Calculated properties

[r2SCAN meta-GGA] Mg-Ti-Pt compound MgTiPt2 (space group P4/mmm), (102) surface (remark: on (102), C next to Ti, H to Pt): EFS(CH4 dissociation, adjacent fragments, r²SCAN) = -0.37 eV
[r2SCAN meta-GGA] lutetium thorium rhodium boride (LuThRh8B8) (space group P-4m2), (001) surface (remark: on (001), nearest to B and Th): EFS(CH4 dissociation, adjacent fragments, r²SCAN) = 0.32 eV
[r2SCAN meta-GGA] silver molybdenum sulfide (AgMo6S8) (space group R-3), (10-11) surface (remark: on (10−11), C next to Mo, H to S): EFS(CH4 dissociation, adjacent fragments, r²SCAN) = 1.09 eV
[r2SCAN meta-GGA] Ta-Ni compound Ta3Ni7 (space group P-1), (001) surface (remark: on the TaNi side of (001), next to Ni and Ta): EFS(CH4 dissociation, adjacent fragments, r²SCAN) = -1.20 eV
[r2SCAN meta-GGA] chalcopyrite CdSnAs2 (space group I-42d), (110) surface (remark: on (110), C next to Sn, H to As): EFS(CH4 dissociation, adjacent fragments, r²SCAN) = -0.08 eV
[r2SCAN meta-GGA] Co-Ni compound Co3Ni5 (space group P2/m), (012) surface (remark: on (012), next to Co and Ni): EFS(CH4 dissociation, adjacent fragments, r²SCAN) = 0.01 eV
[r2SCAN meta-GGA] calcium ruthenium oxide (Ca4RuO6) (space group R-3c), (11-20) surface (remark: on (11−20), C next to Ca, H to O): EFS(CH4 dissociation, adjacent fragments, r²SCAN) = 0.70 eV
[r2SCAN meta-GGA] ordered ZnTe0.75Se0.25(102) slab (space group I-42m) (remark: on (102), C next to Zn, H to Te): EFS(CH4 dissociation, adjacent fragments, r²SCAN) = 1.73 eV